At the r2SCAN level, orthorhombic Al4 Ir1 Rh3 in Pmmm shows a bulk modulus of 224 GPa.

At the r2SCAN level, monoclinic Al4 H2 Li1 Na1 O12 Si2 in C2 shows a volume of 9.9 Å³ per atom.

According to r2SCAN, Ca4Ir3 in C2/c has a mean Bader charge (Ca) of 1.30 e and a mean Bader charge (Ir) of -1.73 e.

At the r2SCAN level, Hf2Rh in I4/mmm shows an elastic constant (C11) of 225 GPa, an elastic constant (C12) of 132 GPa, an elastic constant (C13) of 123 GPa, an elastic constant (C33) of 207 GPa, an elastic constant (C44) of 76.7 GPa and an elastic constant (C66) of 72.0 GPa.

According to r2SCAN, tetragonal Al1 Mo4 Nb5 in P4/mmm has an absorption of a small sphere in water (400 to 700 nm) of 11 μm²/μm³ and an absorption of a small sphere in water (700 to 1350 nm) of 3.3 μm²/μm³.

According to r2SCAN, monoclinic Ge1 Li2 Pb1 S2 Se2 in C2 has a formation energy of -0.90 eV per atom.

At the r2SCAN level, tetragonal Cl2 F1 H1 Sr2 in P-4m2 shows a formation energy of -2.71 eV per atom.

At the r2SCAN level, triclinic Ag1 B6 Ba7 O18 in P-1 shows an elastic constant (C11) of 92.8 GPa, an elastic constant (C12) of 39.8 GPa, an elastic constant (C13) of 53.0 GPa, an elastic constant (C22) of 102 GPa, an elastic constant (C23) of 49.6 GPa and an elastic constant (C33) of 88.9 GPa.

According to r2SCAN, orthorhombic Fe1 N3 Sr1 in Cmcm has a formation energy of -0.50 eV per atom.

At the r²SCAN+rVV10 level, orthorhombic Cu1 La2 Se4 Tl1 in Cmcm shows an electrons per atom (filled shells, Tl 6s) of 1.9, a band centre from the valence band top (filled shells, Tl 6s) of -4.60 eV, an electrons per atom (filled shells, Tl 6p) of 0.9, an electrons per atom (filled shells, La 5d) of 1.8, an electrons per atom (filled shells, La 4f) of 0.2 and a band centre from the valence band top (filled shells, La 4f) of -1.56 eV.

At the r²SCAN+U level, monoclinic iron(III) selenate (Fe2(SeO4)3) in P2_1/c shows a gap slope with pressure of 11.8 meV/GPa, a calculated gap slope with log volume of -0.58 eV, a log moment slope with log volume of -0.02 and a hydrostatic bulk modulus of 49.2 GPa.

At the r2SCAN level, Na2Sc2RuO6 in C2/m shows an electron density of states mass of 12 m_e, an effective density of conduction states at 300 K of 1e+21 per cm³, a distance to the next conduction band of its spin of 0.03 eV, a hole mass of 27 m_e, a hole density of states mass of 18 m_e and an effective density of valence states at 300 K of 1.9e+21 per cm³.

According to r²SCAN+U, Sc3Np(BO3)4 in R3 has a mean Bader basin volume (Sc) of 8.4 Å³, a mean Bader basin volume (Np) of 18.9 Å³, a mean Bader basin volume (B) of 1.5 Å³ and a mean Bader basin volume (O) of 14.2 Å³.

At the r2SCAN level, orthorhombic Cu6 Mg5 Sc1 in Cmmm shows a plasma frequency of 5.30 eV, a rms Fermi velocity of 6.87 ×10⁵ m/s, a resistivity times mean free path of 12.7 ×10⁻¹⁶ Ω m², a lowest plasma frequency of 4.60 eV, a highest plasma frequency of 5.76 eV and a resistivity times mean free path along best axis of 11.3 ×10⁻¹⁶ Ω m².

According to r2SCAN, trigonal Ag1 F6 Hf1 K1 in P312 has a nearest neighbours (Hf–F) of 2.01 Å, a nearest neighbours (Ag–F) of 2.46 Å and a nearest neighbours (K–F) of 2.68 Å.

At the r²SCAN+U level, monoclinic Bi2 Cr1 O6 Zn1 in Cm shows a field gradient Vzz (Bi) of -23.8 ×10²¹ V/m², a field gradient's asymmetry (Bi) of 0.55, a quadrupole coupling size (Bi) of 242 MHz, a highest NQR line (Bi) of 39.4 MHz, a field gradient Vzz (Zn) of 3.42 ×10²¹ V/m² and a field gradient's asymmetry (Zn) of 0.72.